First-principles data

Task: estimate the r2SCAN on HSE06 geometries result for the N_O–N_O complex in zinc oxide (ZnO) (charge +1, spin 1/2, about C1 symmetry, nucleus: Zn with 3 O at 1.92 to 1.93 Å and 1 N at 2.11 Å, 2.82 Å from the atom with the most spin) (remark: this charge is never the stable one).
Answer: quadrupole coupling eQVzz/h of ⁶⁷Zn 39.9 MHz and net spin on the atom (in its Voronoi cell) 0.027 electrons